First-principles data

Calculations on TeSeO in P21/m with r2SCAN+rVV10 yield an electrons per atom (filled shells, Te 5s) of 1.7, a band centre from the valence band top (filled shells, Te 5s) of -10.50 eV, an electrons per atom (filled shells, Te 5p) of 2.4, a band centre from the valence band top (filled shells, Te 5p) of -4.51 eV, an electrons per atom (filled shells, Se 4p) of 4.4 and a band centre from the valence band top (filled shells, Se 4p) of -2.02 eV.

Calculations on Cu3WTe4 in #215 with r2SCAN+rVV10 yield an electrons per atom (filled shells, Te 5p) of 4.4 and a band centre from the Fermi level (filled shells, Te 5p) of -4.25 eV.